1. Hf3In4 (space group #127), (110) slab, slab thickness = 14.3 Å: LDA work function Φ 4.36 eV
2. In4SbSe3 (space group #139), (100) slab, slab thickness = 8.8 Å: PBEsol work function Φ 4.28 eV
3. CaPtGa2 (space group #63), (010) slab, slab thickness = 5.0 Å: r2SCAN work function Φ 2.90 eV
4. iridium monoboride (IrB), (100)-oriented slab, approximately 8 Å thick, with Rh on the outermost Ir sites: PBEsol work function Φ 5.08 eV
5. Sc2TiB6 (space group #191), (10-10) slab, slab thickness = 18.5 Å: HSE06 work function Φ 3.66 eV
6. Mn3Ni (space group I4/mmm), (100) surface, 7.0 Å film: r2SCAN (remark: doubtful) work function Φ 4.23 eV
7. V5Mo4Rh (space group #123), (101) slab, slab thickness = 5.9 Å: HSE06 work function Φ 3.62 eV
8. BaMg5Au2 (space group #71), (100) slab, slab thickness = 10.8 Å: LDA work function Φ 2.77 eV